- KLiGa2S4 (space group I-4): DFT (PBEsol) Θ_D (elastic) 258.8 K